| Crystal | Symmetry | Case | Method | Remark | Result |
|---|---|---|---|---|---|
| reaction 13/3 Al(CH3CH(CH2)CH3)3(g) + [RuCl2(CO)3]2(g) → Ru2Al3(s) + 4/3 AlCl3(g) + 13 CH3C(CH2)CH3(g) + 6 CO(g) + 13/2 H2(g) | - | - | ωB97M-V with measured sublimation enthalpies and rev-vdW-DF2's formation energy of the solid | this method missed its lab check | reaction enthalpy at 298 K 5.02 eV |
| CoSi2 | Fm-3m | neutral Co vacancy, removed Co referred to the pure element | PBEsol on rescaled r2SCAN geometries | not checked against measurements | defect formation energy 2.30 eV |
| the aqueous equilibrium [Cr(C2H4NO2)(H2O)4]²⁺ ⇌ [Cr(C2H4NO2)(OH)(H2O)3]⁺ + H⁺ | - | ligand, in any protonation state: glycinate | PBE0-D3(BJ)/SMD//B3LYP-D4 with no outer waters and a literature proton hydration energy | the same calculation in ωB97M-V/SMD missed its lab check; the method's mean absolute error on like measurements is 4.1 log units | pKa at 25 °C 2.1 |
| aqueous cleavage of the Si-O bond of Si((CH2)3NH2)(OH)2-OSiH3 (a cluster model of a low-k film or a silane's monolayer) by acid hydrolysis with H3O⁺ | - | 3 additional explicit H₂O, etchant at 1 mol L⁻¹, associative reaction path | r2SCAN-D4/SMD//B3LYP-D4 | this method missed its lab check | Gibbs energy of the reactant complex relative to the separated reactants (25 °C) -30.6 kJ/mol; Gibbs energy of the first intermediate relative to the separated reactants (adduct, 25 °C) 25.0 kJ/mol; Gibbs energy of the second intermediate relative to the separated reactants (adduct, 25 °C) 54.3 kJ/mol; Gibbs energy of the product complex relative to the separated reactants (25 °C) -13.9 kJ/mol |